Q: What does hybrid DFT (HSE06) give for the (1 0 0) face of BiCa2F (P21/c) (8.8 Å thick film)?
A: The mean distance to the nearest neighbour is 2.504 Å, the distance between the film's outermost nuclei is 6.134 Å and the shortest distance between two atoms is 2.236 Å.

Task: estimate the DFT (PBEsol) result for AuFeZn (P4/nmm).
Answer: magnetic moment 0.70 μB per atom

Q: What does DFT (r2SCAN) give for neutral Ta_Ru in Fe3RuTa2 (P63/mmc) (calculated in a cell of 36 atoms)?
A: The mean outward shift of the defect site's first shell of neighbours is 0.028 Å and the largest shift of a host atom is 0.042 Å.

Task: estimate the hybrid DFT (HSE06) result for a film with its surfaces parallel to the (001) planes of Rb (thickness ~11 Å, Na replacing the outermost Rb atoms).
Answer: calculated band gap 0.00 eV